Simulation summary

(101) face of alpha-cristobalite SiO2 carrying 4.9 hydroxyls per square nanometre as single silanols, surface O atom (bonded to Si, and to Ni of the adsorbate; accepting an H bond from O; level with the adsorbate-free surface's top heavy atom) beside the adsorbed product of the step O-Ni(C5H5)* + H2S → O-Ni(SH)* + CpH (earlier: NiCp2 binds at O-H and loses Cp as CpH), coverage 0.61 per nm² / r2SCAN+rVV10 (remark: the product may have lower forms) / bond length O-Si 1.60 Å / bond length O-Ni (to the adsorbate) 1.80 Å / hydrogen-bond length from H to its acceptor (accepted from O) 2.30 Å